compound & space group & functional & modulus of elasticity in shear [GPa] & Young's modulus (Y) [GPa] & measured \\
\hline
AsGa$_3$S$_3$ & Cm & r2SCAN+rVV10 & 31 & 78 & - \\
NaMn3Si3 & P63/m & r2SCAN & 39 & 100 & - \\
Bi$_2$MgO$_6$ (magnesium bismuthate) & P321 & r2SCAN & 77 & 197 & - \\
orthorhombic bismuth triborate & - & r2SCAN+rVV10 & 118 & 283 & - \\
AsCu$_2$Li$_4$S$_8$Sb & P$\bar{4}$ & r2SCAN & 20 & 51 & - \\
Ac$_2$PS & R$\bar{3}$m & r2SCAN & 41 & 104 & - \\
magnesium hafnium nitride MgHf$_3$N$_4$ & P6$_3$/mmc & r2SCAN & 167 & 403 & - \\
barium ruthenium iridium arsenide BaRuIrAs$_2$ & I$\bar{4}$m2 & r2SCAN & 46 & 118 & - \\
AgAs$_2$Cr$_2$S$_4$ & R$\bar{3}$m & r2SCAN & 18 & 49 & - \\
strontium lanthanum oxide SrLa$_2$O$_4$ & P3m1 & r2SCAN+rVV10 & 37 & 99 & - \\
tantalum ruthenium boride Ta$_3$Ru$_5$B$_2$ & P4/mbm & r2SCAN & 173 & 437 & - \\
Al$_4$AsP$_3$ & P$\bar{4}$3m & r2SCAN & 49.9 & 125 & - \\
Ta2O3 & P4/mmm & r2SCAN & 83 & 221 & - \\
Li$_2$Mg$_{11}$N$_{12}$Sr$_3$Y$_2$ & C2/m & r2SCAN & 80 & 194 & - \\
Dy$_2$O$_3$ (dysprosium oxide) & Pnma & r2SCAN & 78 & 202 & Dy2O3 (Ia-3): Young's modulus = 160 GPa (ceramic); Dy2O3 (Mn2O3 type, Ia-3): shear modulus = 64.4 GPa (polycrystal, 298 K, resonance) \\
half-Heusler NbRuSb & - & r2SCAN & 73 & 194 & - \\
Ni(NO$_3$)$_2$ (nickel nitrate) & P3$_2$21 & r2SCAN+U+rVV10 & 3 & 7 & - \\
HgW2SeS3 & P2/m & r2SCAN & 23 & 59 & - \\
zirconium niobium nickel silicide ZrNbNi$_3$Si & R3m & r2SCAN & 101 & 259 & - \\
magnesium cadmium sulfide Mg$_4$CdS$_5$ & P6$_3$/mmc & r2SCAN+rVV10 & 42 & 107 & - \\
B$_3$CKN$_2$ & Amm2 & r2SCAN & 60 & 151 & - \\
Nb2Ge & Pnma & r2SCAN & 101 & 256 & - \\
intermetallic Pd$_5$Hg & C2/m & LDA & 47 & 130 & - \\
SeTe & P1 & r2SCAN+rVV10 & 14 & 35 & - \\